compound  case  method  remark  result
pristine Ta(110)  ordered monolayer of the phosphonic acid C6H7O3P (R-PO(OH)2 → RPO3H* + ½ H2, R = phenyl), coverage 5.21 molecules nm⁻², 2 per surface cell  rev-vdW-DF2  this kind of calculation missed its lab check; such changes were mostly too negative; a proton has passed between the heads, so the equation gives their average form  change in work function on coating -2.89 eV
pristine Cu(111)  ordered monolayer of the thiol C8H18S (R-SH → RS* + ½ H2, R = octyl), coverage 3.64 molecules nm⁻², 1 per surface cell  optB88-vdW on rev-vdW-DF2 geometries  this kind of calculation missed its lab check; without the metal adatoms that real thiolates bind; such changes were mostly too negative; noisy by about 0.05 eV  change in work function on coating -1.05 eV
bare α-Al2O3(0001) slab  ordered monolayer of the phosphonic acid C2H7O3P (R-PO(OH)2 → RPO3H* + H*, R = ethyl, H* on a surface anion), coverage 3.41 molecules nm⁻², 2 per surface cell  optB88-vdW on rev-vdW-DF2 geometries  this kind of calculation missed its lab check; such changes were mostly too negative; protons moved, so the layer isn't quite the equation's product; includes a rearrangement of the surface  change in work function on coating (the step in the vacuum level, with no band bending) -0.82 eV
α-quartz SiO2(0001) slab with a geminal hydroxyl coverage of 9.7 OH/nm²  ordered monolayer of the silanetriol C12H28O3Si (O-H* + R-Si(OH)3 → O-Si(OH)2R* + H2O, R = dodecyl), coverage 3.25 molecules nm⁻², 2 per surface cell  optB88-vdW on rev-vdW-DF2 geometries  this kind of calculation missed its lab check; such changes were mostly too negative; the silanes aren't cross-linked  change in work function on coating (the step in the vacuum level, with no band bending) 0.32 eV
pristine Mo(110)  ordered monolayer of the alkyne C12H5F17 (R-C≡CH → RCC* + ½ H2, R = 1H,1H,2H,2H-perfluorodecyl), coverage 2.38 molecules nm⁻², 1 per surface cell  rev-vdW-DF2  this kind of calculation missed its lab check; such changes were mostly too negative  change in work function on coating 0.02 eV
pristine anatase TiO2(101)  ordered monolayer of the carboxylic acid C3H6O2 (R-COOH → RCOO* + H*, R = ethyl, H* on a surface anion), coverage 3.45 molecules nm⁻², 2 per surface cell  rev-vdW-DF2  this kind of calculation missed its lab check; such changes were mostly too negative  change in work function on coating (the step in the vacuum level, with no band bending) -1.39 eV
pristine Au(111)  ordered monolayer of the carboxylic acid C19H38O2 (R-COOH → RCOO* + ½ H2, R = octadecyl), coverage 4.58 molecules nm⁻², 1 per surface cell  optB88-vdW on rev-vdW-DF2 geometries  this kind of calculation missed its lab check; such changes were mostly too negative; noisy by about 0.05 eV; without the herringbone reconstruction  change in work function on coating -0.83 eV
bare m-HfO2(-111) surface  ordered monolayer of the amine C8H19N (R-NH2 → RNH2*, R = octyl), coverage 2.29 molecules nm⁻², 1 per surface cell  rev-vdW-DF2  this kind of calculation missed its lab check; such changes were mostly too negative  change in work function on coating (the step in the vacuum level, with no band bending) -1.51 eV
pristine Co(0001)  ordered monolayer of the sulfonic acid C8H18O3S (R-SO3H → RSO3* + ½ H2, R = octyl), coverage 4.76 molecules nm⁻², 1 per surface cell  rev-vdW-DF2  this kind of calculation missed its lab check; such changes were mostly too negative  change in work function on coating -0.82 eV
uncoated Cu2O(111) substrate  ordered monolayer of the sulfonic acid C4H10O3S (R-SO3H → RSO3* + H*, R = butyl, H* on a surface anion), coverage 3.23 molecules nm⁻², 1 per surface cell  rev-vdW-DF2  this kind of calculation missed its lab check; such changes were mostly too negative; a non-stoichiometric surface may be more stable; includes a rearrangement of the surface  change in work function on coating (the step in the vacuum level, with no band bending) -0.85 eV
pristine W(110)  ordered monolayer of the thiol C4H10S (R-SH → RS* + ½ H2, R = butyl), coverage 3.54 molecules nm⁻², 1 per surface cell  rev-vdW-DF2  this kind of calculation missed its lab check; such changes were mostly too negative  change in work function on coating -1.75 eV
uncoated TiN(100) substrate  ordered monolayer of the phosphonic acid C10H6F17O3P (R-PO(OH)2 → RPO3* + H2, R = 1H,1H,2H,2H-perfluorodecyl), coverage 2.8 molecules nm⁻², 1 per surface cell  rev-vdW-DF2  this kind of calculation missed its lab check; such changes were mostly too negative  change in work function on coating 2.35 eV
bare monoclinic WO3(001)  ordered monolayer of the phosphonic acid C10H6F17O3P (R-PO(OH)2 → RPO3H* + H*, R = 1H,1H,2H,2H-perfluorodecyl, H* on a surface anion), 1.84 molecules per nm², 1 per cell  r2SCAN+rVV10 on rev-vdW-DF2 geometries  this kind of calculation missed its lab check; such changes were mostly too negative; protons moved, so the layer isn't quite the equation's product  change in work function on coating (the step in the vacuum level, with no band bending) -0.63 eV
2×1 reconstruction of Si(100) with one H at each end of every dimer  ordered monolayer of the alkene C14H25F3 (Si-H* + R-CH=CH2 → Si-CH2CH2R*, R = 12,12,12-trifluorododecyl), coverage 3.38 molecules nm⁻², 2 per surface cell  rev-vdW-DF2  this kind of calculation missed its lab check; such changes were mostly too negative  change in work function on coating (the step in the vacuum level, with no band bending) 0.50 eV
(0001) surface of β-Si3N4 with OH and NH coverages of 6.0 and 6.0 nm⁻²  ordered monolayer of the silanetriol C18H40O3Si (O-H* + R-Si(OH)3 → O-Si(OH)2R* + H2O, R = octadecyl), coverage 2 molecules nm⁻², 1 per surface cell  r2SCAN+rVV10 on rev-vdW-DF2 geometries  this kind of calculation missed its lab check; such changes were mostly too negative; the silanes aren't cross-linked  change in work function on coating (the step in the vacuum level, with no band bending) -1.41 eV
4H-SiC(0001), with one OH on each top Si atom  ordered monolayer of the aminosilane C22H49NSi (O-H* + R-SiMe2(NMe2) → O-SiMe2R* + HNMe2, R = octadecyl), coverage 2.04 molecules nm⁻², 1 per surface cell  optB88-vdW on rev-vdW-DF2 geometries  this kind of calculation missed its lab check; on the hexagonally stacked one of this polytype's two terraces; such changes were mostly too negative  change in work function on coating (the step in the vacuum level, with no band bending) -0.01 eV